First-principles data

OV⁰ in 3C-SiC with side Ge+Ge+Ge
functional: VASP (PBE, k-mesh)
E_ZPL: 1.162 eV
Huang–Rhys S factor: 1.71
excited-state radiative lifetime: 55.9 ns

neutral OV center in 3C-SiC with three Ge cap atoms under (+2, +2, −1)% strain
functional: VASP (PBE, k-mesh)
E_ZPL: 0.8661 eV
Huang–Rhys S factor: 0.845
Stark-shift dipole moment in the z direction: -0.819 D